Computed values

At the HSE06 ΔSCF on r2SCAN+rVV10 geometries level, a surface Zn atom (bonded to 3 O, and to P of the adsorbate; 1.4 Å below the adsorbate-free surface's top heavy atom) beside intact adsorbed PH3 on hydroxylated wurtzite ZnO(0001), with 5.6 bridging OH per nm² (coverage 0.92 per nm²) (remark: its lab check passed, but had no case like this; the slab has an unscreened polarization field; the slab's own field lowers the top's lines by roughly 0.2 eV against the substrate's; its calibration, in a metal, may not carry over; a bond of the surface opens) shows a Zn 2p3/2 binding energy (referenced to the vacuum level of the adsorbate-free surface, calibrated to one measured line) of 1024.56 eV.